Calculated properties

According to GFN1-xTB (tight binding), PbSi6C7 in I-4m2 has a min. optical phonon freq. at Γ (imag. as negative) of 89.40 1/cm.
At the SevenNet-l3i5 (machine-learned potential) level, Hf3NbCN3 in Pm-3m shows a min. optical phonon freq. at Γ (imag. as negative) of 109.9 1/cm.
At the PBEsol level, Ga2SiTe in I-42d (-1% uniaxial strain along [001]) shows a min. optical phonon freq. at Γ (imag. as negative) of 56.67 1/cm.
At the HISS level, hexagonal titanium mononitride in P-62m (lattice fixed to that of TiO) shows a min. optical phonon freq. at Γ (imag. as negative) of 207.0 1/cm.
At the BEEF-vdW level, cubic BaOsO3 in Pm-3m (at 12 gigapascals) shows a min. optical phonon freq. at Γ (imag. as negative) of 132.1 1/cm.
At the PET-OMat-S (machine-learned potential) level, SrRhO3 in Imma shows a min. optical phonon freq. at Γ (imag. as negative) of 84.89 1/cm.
According to MACE-MPA-0 (machine-learned potential), La6MnZnN2 in I4/mmm has a min. optical phonon freq. at Γ (imag. as negative) of 46.77 1/cm.
According to HSE12, NaGaAs in C2/m (at 1.5 GPa) has a min. optical phonon freq. at Γ (imag. as negative) of 84.83 1/cm.
At the r²SCAN level, monoclinic ordered Sn0.5Ge0.5 in C2/m (remark: metallic, and in good metals electrons carry most of the heat; the lattice part leaves out scattering by electrons, so may be too high) shows a min. optical phonon freq. at Γ (imag. as negative) of 44.98 1/cm, a κl,avg (300 K) of 20.34 W/m·K and an average lattice thermal conductivity of the isotopically pure crystal at 300 K of 21.70 W/m·K.
According to r2SCAN+rVV10, rhombohedral lead(II) selenide in R-3m has a min. optical phonon freq. at Γ (imag. as negative) of 31.36 1/cm.
According to HSE06, tetragonal NaAgAl2S4 in I-4 (-2% isotropic strain within the (001) plane) has a min. optical phonon freq. at Γ (imag. as negative) of 60.24 1/cm.
At the rVV10 level, Ti2WMoS2Se6 in Pmm2 (-1% biaxial strain in the (010) plane) shows a min. optical phonon freq. at Γ (imag. as negative) of 20.07 1/cm.
At the r2SCAN+D3(BJ)-ATM level, LaAg2InO4 in P-3m1 shows a min. optical phonon freq. at Γ (imag. as negative) of 21.76 1/cm, a mean high-frequency relative permittivity of 4.899 and a n_avg (long-wavelength limit, mean over directions) of 2.213.
According to r²SCAN, Th3P4-type zirconium(IV) nitride ((001) biaxial strain, ε∥ = +2%, ε⊥ = 0) has a min. optical phonon freq. at Γ (imag. as negative) of 110.5 1/cm.
According to PET-OMat-S (machine-learned potential), cubic RhNiCuSi in F-43m has a min. optical phonon freq. at Γ (imag. as negative) of 173.6 1/cm.
According to PBEsol, orthorhombic Ca6PtAg in Amm2 (uniaxial strain ∥ [010]: +2.25%, transverse dimensions constant) has a min. optical phonon freq. at Γ (imag. as negative) of 55.58 1/cm.
At the PET-OMAD-S (machine-learned potential) level, cubic RbTaF3 in Pm-3m (-2.25% isotropic strain within the (001) plane) shows a min. optical phonon freq. at Γ (imag. as negative) of 86.47 1/cm.
At the PET-MAD-S 1.6 (machine-learned potential) level, orthorhombic Sc2Pd2CuAu in Amm2 shows a min. optical phonon freq. at Γ (imag. as negative) of 22.14 1/cm.
According to r²SCAN, Ti8In in I4/mmm has a min. optical phonon freq. at Γ (imag. as negative) of 116.7 1/cm.
At the PBEsol level, CaPbHf2O6 in Imm2 (+3% biaxial strain in the (100) plane) shows a min. optical phonon freq. at Γ (imag. as negative) of -44.02 1/cm, a mean high-frequency relative permittivity of 5.459 and a n_avg (long-wavelength limit, mean over directions) of 2.336.
At the r²SCAN level, tetragonal ordered In0.75Ga0.25Sb in P-4m2 shows a min. optical phonon freq. at Γ (imag. as negative) of 38.49 1/cm.
At the PET-OMat-S (machine-learned potential) level, hexagonal AuMg5 in P-62m shows a min. optical phonon freq. at Γ (imag. as negative) of 74.90 1/cm.
According to PBEsol, rhombohedral Sn5ZnS3Se3 in R3 has a min. optical phonon freq. at Γ (imag. as negative) of -47.97 1/cm.
According to PET-OMAD-S (machine-learned potential), cubic lithium orthothiophosphate in P-43m has a min. optical phonon freq. at Γ (imag. as negative) of 115.2 1/cm.